Computed values

rev-vdW-DF2 gives Ni(tmeda) adsorbed on Ni/Si-terminated NiSi(010) (axes b < a < c) (tmeda: tetramethylethylenediamine) a shortest bond from adsorbate Ni to surface Si of 2.19 Å, a shortest bond from adsorbate Ni to surface Ni of 2.49 Å, a shortest bond from adsorbate N to surface Si of 2.18 Å, a Ni-N bond length within the adsorbate of 2.08 Å, a longest C-N bond length within the adsorbate of 1.50 Å and a C-C bond length within the adsorbate of 1.53 Å.